Calculated properties

* PdNi2(11-20) surface (space group P-3m1), 3.9 Å film: GGA-PBEsol surface energy 2.2 J/m²
* BaMg2Tl(110) surface (space group Fm-3m), 5.4 Å film: r²SCAN (remark: doubtful: it includes the strain energy of another functional's geometry) surface energy 0.3 J/m²
* AgAl6(100) surface (space group C2/m), 4.3 Å film: GGA-PBEsol surface energy 1.2 J/m²
* LiMnS2 (space group R-3m), (11-20) surface, 7.0 Å film: MACE-MPA-0 (machine-learned potential) (remark: not the ground state) surface energy 0.5 J/m²